Calculated properties

Calculations on the rock-salt OZn(001) surface (Fm-3m) (19.2 Å thick film) with PW91 yield an electron affinity (EA) of 4.3 eV. In the lab, OZn (P63mc) shows an electron affinity of 4.2 eV.
Calculations on a sheet of HfS3 (P21/m) (1 layer) with r2SCAN yield an electron affinity (EA) of 4.7 eV.